Simulation summary

With DFT-r2SCAN, we obtain for the (110) surface of orthorhombic Ni4FeY (Cmmm, orthorhombic) (terminated by YNi over Ni) a work function of 3.4 eV.
Calculations on the (101) surface of tetragonal InPt5Sc4 (P4/mmm, tetragonal) (terminated by half a plane of ScPt over PtIn) with DFT-r2SCAN yield a work function of 3.9 eV.